Calculated properties

Q: What does harmonic transition-state theory on optB88-vdW//rev-vdW-DF2 give for the reaction Ir(hfac)(CO)2* + O* → Ir(CO)2* + CF3C(O)2CHC(CF3)O* on Ir(211) (hfac: hexafluoroacetylacetonate) (remark: the same calculation in rev-vdW-DF2 missed its lab check on barriers; the path may rise further; only an estimate, as no saddle converged)?
A: The log10 of the forward rate constant in site⁻¹ s⁻¹ at 200 °C and unit coverages is -4.3, the log10 of the forward rate constant in site⁻¹ s⁻¹ at 300 °C and unit coverages is -1.1, the log10 of the forward rate constant in site⁻¹ s⁻¹ at 400 °C and unit coverages is 1.1 and the log₁₀(k_−1/s⁻¹), reverse step, per site with θ = 1 for each reacting adsorbate, T = 300 °C is 2.5.

Task: estimate the ωB97M-V/SMD//B3LYP-D4 with no outer waters result for aqueous [Co(C6H4O2)(OH)(H2O)]⁻ (distorted tetrahedral, quartet, ligand bound by 2 phenolic O; ligand, in any protonation state: catecholate).
Answer: Wiberg bond order from Co to the ligand's phenolic O 0.27, Wiberg index W_Co–OH 0.37 and Wiberg bond index between cobalt and the aqua ligand 0.16

Q: What does HSE06-D3//r2SCAN+rVV10 give for benzotriazole adsorbed on hydroxylated monoclinic ZrO2(-111), with 4.5 bridging OH per nm² (coverage 0.75 per nm², intact) (remark: not checked against measurements; at best metastable, as a reacted form is lower in r2SCAN+rVV10; a bond of the surface opens)?
A: The adsorption energy, negative when adsorption is favourable is -1.58 eV.

Q: What does r2SCAN-D4/SMD//B3LYP-D4 give for the oxidative attack of HO<sub>2</sub>⁻ on the Si–Si bond of the Si(OH)F<sub>2</sub>–SiH<sub>3</sub> cluster model of Si in water (3 further explicit waters, etchant at 1 mol/L, multistep oxidation) (remark: this method missed its lab check; the change with temperature is unreliable)?
A: The lg(k/s⁻¹) per bond from Eyring theory at 80 °C and c(etchant) = 1 mol/L is 8.7.

Task: estimate the DFT (r2SCAN) result for H<sub>i</sub>–N<sub>i</sub> in GaN (charge 0, C1 symmetry, local vibrational mode: the highest of 8, mainly a stretch of N-H).
Answer: anharmonic fundamental frequency in the independent-mode approximation 3089 1/cm, first overtone ν<sub>02</sub> (anharmonic) 5992 1/cm, anharmonically corrected fundamental band position after H-to-D exchange 2290 1/cm, anharmonic isotopic frequency ratio ν_H/ν<sub>D</sub> 1.349 and relative anharmonic shift from the harmonic wavenumber -5.5 %

Task: estimate the rev-vdW-DF2 result for the reaction CN* → C* + N* on Mo/N-terminated β-Mo2N(001) (remark: a lower path, on which other bonds change too, may exist).
Answer: stretched C-N bond length in the TS geometry (bond breaking) 1.86 Å, imaginary frequency of the transition state (magnitude, rigid slab) 488 1/cm, Bader charge on the adsorbate in the transition state (net) -1.70 e and E<sub>ZPE</sub>(TS) − E<sub>ZPE</sub>(IS) -0.05 eV

Task: estimate the DFT (r2SCAN) result for aluminum at the coincidence-lattice interface of molybdenum (110) with the tantalum-terminated (0001) face of WC-type TaN (most stable site, one solute atom per 1.05 nm², matched at 15:14 surface cells, rotated by 0.4°, TaN strained by 1.4% and -0.7%) (remark: an idealized interface, with no sites tried inside the TaN).
Answer: shortest Al-Mo distance from the solute 2.70 Å, shortest Al-Ta distance from the solute 2.77 Å, Bader charge of the aluminum solute 0.93 e and Voronoi cell volume of the Al solute 16.4 Å³

Q: What does rev-vdW-DF2//r2SCAN+rVV10 give for the reaction GeH2* → Ge* + H2(g) (elimination from an adsorbed fragment; the group's H leaves with one of its own H atoms) bridging neighbouring atoms of two dimers in one row (Si and Si) on otherwise bare Si(001)-(2×1) (2.36 nm² cell) (remark: not checked against measurements; a state with two lone dangling bonds may have a lower, spin-polarized form)?
A: The reaction energy with products at infinite separation is 0.40 eV and the reaction energy with products still adsorbed is 0.99 eV.

Task: estimate the ωB97M-V/SMD//B3LYP-D4 result for the first intermediate in the aqueous cleavage of the Sn-O bond of Sn(OH)3-OSn(OH)3 (a cluster model of SnO2) by F⁻ (4 further explicit waters, etchant at 1 mol/L, a path on which the metal first binds the new group; at this point: with the bond whole and a new group other than water on the metal).
Answer: Wiberg bond order between the central Sn and the leaving O 0.23, IAO atomic charge at the Sn centre 1.97 e, IAO charge on the leaving O -0.70 e and Sn-F Wiberg bond order (new bond) 0.46

Q: What does hybrid DFT (HSE06) give for amorphous ternary In-Y-O oxide, In:Y = 5:1 by atom count (remark: a learned potential made the glass; not checked against measurements)?
A: The share of the highest filled state on In is 6 %, the share of the highest filled state on Y is 1 % and the share of the highest filled state on O is 93 %.

Task: estimate the DFT (r2SCAN) result for an H atom (neighbours In at 1.80 Å (which has 5 O); nearest O at 2.61 and 2.66 Å) at interstitial H (charge -1; as H on metal; nearest metals In at 1.8 Å, Zn at 2.7 Å, Zn at 2.7 Å, Ga at 2.9 Å and Ga at 3.3 Å) in amorphous InGaZnO4 of low density (5.24 g/cm³) (remark: such values missed their lab check, which had only other elements; a learned potential made the glass; usually not the lowest form at this charge).
Answer: ²H quadrupole coupling C_Q (eQV_zz/h) 0.047 MHz and EFG asymmetry parameter η 0.03

Q: What does DFT (r2SCAN) give for 1/6[11-2](111) slip in Cu (Fm-3m) (under 3% compressive strain along the plane's normal, counting the work against that constant stress) (remark: not checked against measurements)?
A: The γ<sub>usf</sub> with in-plane atomic positions held fixed and relaxation along the plane normal is 242 mJ/m², the normalized displacement at the GSFE curve maximum, with atoms relaxed only normal to the fault plane is 0.53, the τ<sub>max</sub> (relaxed only along the normal) is 4.90 GPa and the generalised stacking fault energy at complete slip, with relaxation restricted to the normal direction is 61.6 mJ/m².

Q: What does ωB97M-V/SMD//B3LYP-D4 give for the aqueous reaction Si(OCH<sub>3</sub>)<sub>2</sub>(CH<sub>2</sub>CH<sub>2</sub>CH<sub>3</sub>)-OCH<sub>3</sub> + OH⁻ (Si–O bond scission) (3 further explicit waters, etchant at 1 mol/L, associative path) (remark: this method missed its lab check; the change with temperature is unreliable)?
A: The effective activation Gibbs energy at 80 °C (maximum rise above the lowest preceding minimum, reactants included) is 89.9 kJ/mol and the lg(k/s⁻¹) per bond from Eyring theory at 80 °C and c(etchant) = 1 mol/L is -0.4.

Q: What does RPBE//r2SCAN+rVV10 give for the reaction Y* + 3 F* + 2 Sn(acac)2(g) → Y vacancy + YF(acac)2(g) + 2 SnF(acac)(g) at a top Y atom (originally bonded to 8 F) on (010) YF<sub>3</sub> surface (1.66 nm² cell) (remark: r2SCAN+rVV10 missed its lab check on which materials etch)?
A: The overall reaction energy, normalised to the number of atoms removed is 1.63 eV.

Q: What does DFT (PBEsol) give for the jump of one matrix aluminum atom into an adjacent vacant aluminum site in AlRu (Pm-3m) (2.98 Å jump with fractional vector 1, 0, 0) (remark: not checked against measurements; not relaxed in its magnetic state)?
A: The forward hop barrier is 2.33 eV.

Q: What does RPBE//r2SCAN+rVV10 give for the reaction 1/2 H2(g) → H(surface) on initially bare NiSi(010), in the setting Pnma, whose b is the shortest axis, after adsorbing 0.9 H per nm² (1.13 nm² cell) (remark: not checked against measurements; the starting surface has a lower form)?
A: The average reaction energy from zero to this coverage is -0.45 eV.